1. HgCdSSe (P3m1), under uniaxial strain of -1.6% in the [0001] direction: MACE-MPA-0 (machine-learned potential) (remark: without LO-TO splitting) top zone-centre optical mode 240 cm⁻¹